Simulation summary

| Formula | Symmetry | System | Theory | Surface energy σ [J m⁻²] |
|---|---|---|---|---|
| AlTi<sub>2</sub>Zn<sub>2</sub> | Cmmm | (001) surface | r2SCAN | 1.81 |
| BNNiY | P4/nmm | (111) surface, nonmagnetic calculation | r2SCAN+rVV10 | 1.82 |
| Ba<sub>3</sub>O<sub>9</sub>SrTa<sub>2</sub> | P6<sub>3</sub>/m | (10-14) surface | r2SCAN | 0.84 |
| Hf<sub>2</sub>NZr<sub>6</sub> | P-3m1 | (0001) surface | r2SCAN | 1.94 |
| Pd2Se | Pnma | (301) surface | r2SCAN | 0.56 |
| Y2CdGe2 | P4/mbm | (110) surface | r2SCAN | 1.22 |
| NbSiW | Pnma | (001) surface | r2SCAN | 2.57 |
| Ga<sub>35</sub>N<sub>36</sub>Ni | P3m1 | (10-10) surface | r2SCAN | 1.82 |